Computed values

Formula & Symmetry & Method & Volume [Å³/atom] \\
\hline
Ba$_{2}$CdO$_{6}$W & I4/m, No. 87 & r2SCAN meta-GGA & 14.6 \\